Ge1 Mg1 O6 Te1 in P312 was studied in HSE06, where its calculated VBM–CBM gap equals 4.86 eV.

Within r2SCAN, Br1 F4 Na1 Pb2 in P4/mmm is found to have a static dielectric constant used in the polaron calculation of 16.5.

Mg1 Ni3 Si7 in R-3c was studied in PBEsol, where its net spin moment equals 0.00 μB per atom.

ZnRh2O4 spinel (temperature: 300, mass of: O, mass: 48.0) was studied in Boltzmann equation in r2SCAN, with O's mass set to 48, where its κl,avg (300 K, BTE, r2SCAN, mass of one element modified) equals 30.40 W m-1 K-1, its largest principal value of the r2SCAN BTE lattice thermal conductivity tensor at 300 K with the mass of one element artificially altered equals 30.40 W m-1 K-1, its smallest principal component of the lattice thermal conductivity tensor at 300 K from the Boltzmann transport equation with r²SCAN and a modified mass for one element equals 30.40 W m-1 K-1, its r2SCAN-BTE phonon thermal conductivity anisotropy factor (highest/lowest direction) at 300 K after changing the atomic mass of one element equals 1.00, its direction-averaged κL at 300 K without isotope scattering (r2SCAN phonon BTE, modified atomic mass for one element) equals 30.70 W m-1 K-1 and its mean phonon Γ/ω at 300 K (r2SCAN BTE, atomic mass of one species altered) equals 0.6 %.

NbS2BrCl in P-1 was studied in r2SCAN+rVV10, where its potential well depth ΔE of the polar state equals 0.0 meV atom⁻¹ and its polarization switching barrier equals 0.0 meV atom⁻¹.

Nb1 Ni4 in I4/m was studied in PBE, from the Fermi surface, where its mean plasma energy ħω_p equals 2.82 eV.

Within r2SCAN+D4, Cl1 S1 Sc1 in Pmmn (remark: without LO-TO splitting) is found to have a highest optical phonon frequency at Γ of 343 1/cm.

La2 O12 W3 in C2/c was studied in r2SCAN, where its electronic contribution to the dielectric constant equals 3.73, its minimum optical phonon frequency at q = 0 equals 37 1/cm and its highest Γ-point phonon frequency including LO–TO splitting equals 975 1/cm.

Within r2SCAN, Ge6 Ru7 Sc4 in Im-3m is found to have a mass per unit volume of 8.24 g/cm^3, a decomposition energy ΔEd (compound minus competing phases) of 12 meV atom⁻¹, a cohesive energy of 5.56 eV/atom and a DOS(EF) of 0.67 per eV per atom.

Within r2SCAN, B4P4N4Se3 in C2/m is found to have a net spin moment of 0.00 μB per atom.

Al3 B4 Hf1 Mg4 in P3m1 was studied in r2SCAN, for the best-conducting or the mean polarisation, where its lowest plasmon energy (best-conducting or mean polarization) equals 7.41 eV.

Within HSE06, F1 Ge1 N1 in Pca2_1 is found to have a calculated smallest direct band-gap energy Eg,dir of 4.73 eV.

Within isotropic Eliashberg theory in r2SCAN, Ca1 Ru2 Si2 in I4/mmm is found to have a superconducting Tc within the isotropic approximation to Eliashberg theory of 0.0 K.

Within r2SCAN+U, Fe1 Mn2 O6 Sb1 in R3 is found to have a mean atomic volume of 11.4 A^3/atom.

Cu2 K1 Si1 in R-3m was studied in r2SCAN, where its minimum eigenvalue of the electron-phonon resistivity tensor ρe-ph at 300 K equals 11.86 μΩ·cm, its resistivity anisotropy ρ_max/ρ_min equals 42.06, its phonon-limited resistivity at 77 K from the Ziman formula (r2SCAN) equals 3.35 μΩ·cm, its temperature coefficient of the phonon-limited resistivity at 300 K in r2SCAN equals 0.36 % per K, its τ_Drude (300 K, r2SCAN) equals 9.8 fs and its Drude plasma frequency calculated with r2SCAN equals 5.34 eV.

Ba4 Pd3 in I-43d was studied in a learned potential, at 300 K with vibrations, on a structure that the potential relaxed and DFT didn't, where its vibrationally corrected equilibrium volume at 300 K (machine learning interatomic potential) equals 32.98 A^3/atom.

Ca1 Cd2 Sb2 in P-3m1 was studied in r2SCAN+rVV10 (remark: without LO-TO splitting), where its highest optical phonon frequency at Γ equals 171 1/cm.

Cd1 Cu1 Ga1 S3 in Cm was studied in Boltzmann equation in r2SCAN, where its coherence fraction κC/(κP + κC) at 300 K from r2SCAN BTE calculations equals 2 %, its average lattice thermal conductivity at 300 K (r2SCAN) equals 6.3 W m-1 K-1, its anisotropy factor κ_lat(max)/κ_lat(min) at T = 300 K from the BTE with the r2SCAN meta-GGA equals 1.34, its κ_lat along the lowest-conductivity axis (T = 300 K, BTE, r²SCAN) equals 5.41 W m-1 K-1 and its average phonon linewidth-to-frequency ratio at 300 K from the Boltzmann transport equation with r2SCAN equals 2.4 %.

B3 H4 N3 Si1 in Cm was studied in DD-r2SCANH, where its energy by which the lowest direct gap exceeds the band gap with the DD-r2SCANH functional equals 0.29 eV.

Within r2SCAN, Be2 Na2 O3 in C2/m is found to have a net spin moment of 0.00 μB per atom.

Within r2SCAN+rVV10, H5 La2 in P4/nmm is found to have a net transport spin polarization along the majority-spin direction of 0.0 %, an rms group velocity of electrons at the Fermi energy of 3.75 10⁵ m/s, a lowest plasma frequency ωp along any direction of 1.71 eV, a ρ0λ of 29.5 10⁻¹⁶ Ω m², a product of bulk resistivity and mean free path along the most favourable axis of 23.8 10⁻¹⁶ Ω m² and a resistivity–mean free path product along the least favorable axis of 57.0 10⁻¹⁶ Ω m².

WBeB in P63/mmc (wavelength: 633, thickness: 10) was studied in PBEsol, from the optical spectrum, where its Drude plasma energy ħω_p equals 6.64 eV.

Pd3Pb2Se2 in R-3m was studied in PBEsol, where its ωln equals 7.0 meV, its London magnetic penetration depth of the defect-free crystal equals 104 nm, its clean-limit coherence length equals 123 nm, its relative spread of the superconducting gap Δk across the Fermi surface equals 47 % and its λ⟨ω²⟩ equals 75 meV².

Li1 Ni1 Sn1 in R-3m (wavelength: 633, thickness: 10) was studied in PBEsol, where its volume-normalized absorption cross-section of a small spherical particle in water, averaged over λ = 700–1350 nm equals 5.6 μm² per μm³ and its mean interband contribution to Im ε between 800 and 2500 nm equals 28.3.